Calculated properties

According to r2SCAN+U, NaSrVF6 in P312 has a me* (DOS) of 15 m0, a Nc at 300 K of 1.5e+21 cm⁻³, an energy of the next same-spin conduction band above the lowest conduction band of 2.12 eV, an energy separation to the opposite-spin conduction band minimum of 1.24 eV, a mh* (DOS) of 23 m0 and an effective DOS Nv (T = 300 K) of 2.8e+21 cm⁻³.